uncovered Co(0001) compared with a SiOCH surrogate, methylated amorphous SiO2 carrying 2.8 Si-bound CH3 and 1.4 OH per nm², initial uptake of bis(ethylcyclopentadienyl)ruthenium after the inhibitor (dimethylamino)trimethylsilane (100 Pa; a layer with a one-molecule gap in each cell wherever it stays, which leaves SiOCH with none), precursor at 10 Pa
functional: transition-state theory on r2SCAN+rVV10 (no better than guessing on published processes)
remark: this method missed its lab check on sticking probabilities; first steps on ideal surfaces, not a film's selectivity; one patch of a glass that a learned potential made; the slab may have a lower form; this approach missed its lab check on selectivity; uptake on Co(0001) is rough; uptake on SiOCH may be too high
log10 of the uptake rate on Co(0001) over that on SiOCH (250 °C): 16.1
log10 of the uptake rate on Co(0001) over that on SiOCH (350 °C): 11.8